First-principles data

surface reaction HCOOH(ad) → HCOO(ad) + H(ad) on ethylbenzene-modified Ru(10-15) (1.8 molecules nm⁻²), 1.69 nm² cell, PhEt: ethylbenzene / harmonic transition-state theory on rev-vdW-DF2 (remark: this method missed its lab check on clean surfaces' barriers; an adsorbed state may be short-lived) / log₁₀ of the forward rate constant kf (s⁻¹) at 200 °C: 9.7 / log₁₀ of the forward rate constant kf (s⁻¹) at 300 °C: 10.2 / log₁₀ of the forward rate constant kf (s⁻¹) at 400 °C: 10.6
reaction Ir(MeCp)(cod)* → Ir(MeCp)* + cod* on Ir(111) precovered with 1.2 (MeCp) per nm², 1.61 nm² cell, cod: 1,5-cyclooctadiene / harmonic transition-state theory on r2SCAN+rVV10//rev-vdW-DF2 (remark: the same calculation in rev-vdW-DF2 missed its lab check on clean surfaces' barriers; a lower path, on which other bonds change too, may exist; DFT didn't follow the whole path; may be too fast, as any rise to the separated fragments isn't counted) / log₁₀ of the forward rate constant kf (s⁻¹) at 200 °C: -7.4 / log₁₀ of the forward rate constant kf (s⁻¹) at 300 °C: -3.8 / log₁₀ of the forward rate constant kf (s⁻¹) at 400 °C: -1.2 / base-10 logarithm of the reaction probability per incident gas molecule at 300 °C, if not blocked by the layer: -9.1